crystal	space group	theory	lowest optical phonon at the zone centre (negative if imaginary) [cm⁻¹]
rhombohedral ZrAl$_{2}$SrO$_{6}$	R32	MACE-MPA-0 (machine-learned potential)	-235.9
rhombohedral AlBAsSb	R3m	DFT (PBE)	78.38